First-principles data

Sc4VFe3O12 (P-1) by GAM (remark: doubtful: it includes the strain energy of another functional's geometry) → energy of mixing ΔE_mix (reference states: ScVO3 and ScFeO3, both in space group Pnma) -10.44 meV/atom